Simulation summary

B1 SrS, external pressure of 3 GPa / PBE / electron band mass 0.41 m0
TiSiC2 in P3m1 / PBEsol (remark: doubtful) / electron band mass 0.76 m0